Simulation summary

At the rev-vdW-DF2 level, the band of the Si-O stretch of O bonded to Hf and Si (mixed with the symmetric Hf-O stretch of O bonded to Hf and Si; motion of the slab's own bonds; the higher in wavenumber of 2 such; one mode per cell) at the reacting site before the step O-H* + (O)2HfCl2* → (O)3HfCl* + HCl (earlier: HfCl4 binds at O-H and loses Cl as HCl, then the grafted group loses Cl as HCl to another O-H) on amorphous SiO₂ slab bearing 4.1 OH per square nanometer of surface (1.5 nm² surface cell) (remark: not checked against measurements; one small patch, and a learned potential made the glass) shows an out-of-plane IR intensity per cell of 390 km/mol.

At the rev-vdW-DF2 level, the band of the rock of CH3 bonded to N (mixed with the rock of CH3 bonded to C; the higher in wavenumber of 2 such; 3 modes per cell) at the reacting site after the step Si-H* + Hf(NEtMe)4 → Si-Hf(NEtMe)3* + HNEtMe on Si(111), with one H on each top Si atom (1.2 nm² cell) (remark: not checked against measurements; the product may have lower forms) shows an out-of-plane IR intensity per cell of 12 km/mol.